Calculated properties

In$_2$GeSe in I$\bar{4}$2d, #122, neutral V$_{\mathrm{In}}$, In-rich conditions by r2SCAN+rVV10 => E$_{form}$ 2.33 eV
MgIrO4 in P2/c, neutral O vacancy, O-rich by r2SCAN => E$_{form}$ 2.60 eV
Rh4ZnAl3 in Pmmm, neutral Zn vacancy, Zn-rich by r2SCAN => E$_{form}$ 2.37 eV
AlGaNb$_4$C$_2$ in P$\bar{6}$m2, #187, neutral V$_{\mathrm{Ga}}$, Ga-rich conditions by r2SCAN => E$_{form}$ 2.69 eV
monoclinic FeAsO$_4$, neutral V$_{\mathrm{O}}$, O-rich conditions by r2SCAN+U => E$_{form}$ 2.55 eV
orthorhombic SnSe in Pnma, #62, neutral V$_{\mathrm{Se}}$, Se-rich conditions by r2SCAN+rVV10 => E$_{form}$ 2.47 eV
Bi$_4$O$_7$ in P$\bar{1}$, #2, neutral V$_{\mathrm{Bi}}$, Bi-rich conditions by r2SCAN => E$_{form}$ 5.12 eV
In$_4$HgP$_4$S in R3m, #160, neutral V$_{\mathrm{S}}$, S-rich conditions by r2SCAN+rVV10 => E$_{form}$ 1.89 eV
NbCu$_3$Te$_4$ in I$\bar{4}$2m, #121, neutral V$_{\mathrm{Cu}}$, Cu-rich conditions by r2SCAN => E$_{form}$ 0.30 eV
La2Fe2Ge2N in C2/m, neutral N vacancy, N-rich by r2SCAN => E$_{form}$ 3.16 eV
Na3SrMnN3 in R-3, neutral N vacancy, N-rich by r2SCAN => E$_{form}$ 1.99 eV
ludwigite Ni$_5$SnO$_{10}$B$_2$, neutral V$_{\mathrm{O}}$, O-rich conditions by r2SCAN+U => E$_{form}$ 4.52 eV
SnCdCu$_2$Te$_3$Se in Cm, #8, neutral V$_{\mathrm{Se}}$, Se-rich conditions by r2SCAN => E$_{form}$ 1.99 eV
NiLi$_2$O$_2$ in P$\bar{3}$m1, #164, neutral V$_{\mathrm{O}}$, O-rich conditions by r2SCANh => E$_{form}$ 5.92 eV
TiNb5C4 in C2/m, neutral C vacancy, C-rich by r2SCAN => E$_{form}$ 1.66 eV
PdFe$_3$ in Fm$\bar{3}$m, #225, neutral V$_{\mathrm{Pd}}$, Pd-rich conditions by r2SCAN => E$_{form}$ 1.56 eV